Calculated properties

PBE gives ScMnCo (Amm2) a total magnetic moment per atom of 0.25 μB per atom.
r²SCAN predicts that Ni$_{2}$AgPt$_{4}$ (Imm2) has a total magnetic moment per atom of 0.43 μB per atom.
LDA gives Ni$_{4}$Rh (I4/m) a total magnetic moment per atom of 0.63 μB per atom.
PBEsol+SOC predicts that BiTl$_{2}$FeO$_{6}$ (R3) (remark: not the ground state) has a total magnetic moment per atom of 0.50 μB per atom.